First-principles data

According to DFT-HSE06, a C vacancy in 4H-SiC in P6$_{3}$mc, hexagonal (4H polytype, charge +1, spin 1/2, on the quasi-cubic site of C, about Cs symmetry, nucleus: Si with 4 C at 1.88 to 1.90 Å, 3.03 Å from the atom with the most spin, mean of 2 alike) has an atomic spin population (Voronoi partitioning) of 0.010 electrons, a local s-channel spin population (PAW-sphere projection) of 0.002 electrons, a net p-electron spin within the atom's projector augmented-wave sphere of 0.004 electrons and a N$_{d}$↑ − N$_{d}$↓ in the atom's PAW sphere of 0.001 electrons. According to DD-PBE0 on HSE06 geometries, substitutional Cd in diamond cubic Si (charge -1, spin 1/2, about Cs symmetry, nucleus: Si with 3 Si at 2.32 to 2.35 Å and 1 Cd at 2.49 Å, 4.07 Å from the atom with the most spin, mean of 2 alike) (remark: sensitive to the k-mesh) has an atomic spin population (Voronoi partitioning) of 0.043 electrons. At the r2SCAN on HSE06 geometries level, interstitial Ni in monoclinic HfO2 in P21/c (charge +1, spin 1/2, about Ci symmetry, nucleus: Hf with 7 O at 2.04 to 2.25 Å, 3.78 Å from the atom with the most spin, mean of 2 alike) shows an atomic spin population (Voronoi partitioning) of 0.003 electrons. At the PBEsol on HSE06 geometries level, a Ti-on-Si substitution in beta-Si$_{3}$N$_{4}$ in P6$_{3}$/m, hexagonal (charge -2, spin 1, about Cs symmetry, nucleus: Si with 4 N at 1.65 to 1.77 Å, 2.82 Å from the atom with the most spin) shows an atomic spin population (Voronoi partitioning) of 0.036 electrons.